An O atom (bonded to 3 In; 3.09 Å from the defect) at interstitial H (charge -1; as a hydroxyl; nearest metals In at 2.5 Å, In at 2.5 Å, In at 2.6 Å, In at 2.9 Å and In at 2.9 Å) in amorphous indium-zinc oxide (5:1 In:Zn) was studied in LAK on r2SCAN geometries (remark: such values missed their lab check; a learned potential made the glass; the structure isn't a minimum in HSE06; it may ionize in a larger cell; metals trap two of the electrons, and in HSE06 such forms are almost never as stable as charge +1; includes a lasting rearrangement of the glass), where its C_Q(¹⁷O) equals 5.01 MHz. Within LAK on r2SCAN geometries, an O atom (bonded to 1 In and 2 Ga at 1.84 to 2.10 Å) in amorphous indium-gallium oxide (1:5 In:Ga) (non-defective cell, melt-quench realization 4) (remark: such values missed their lab check; a learned potential made the glass) is found to have a C_Q(¹⁷O) of 4.14 MHz.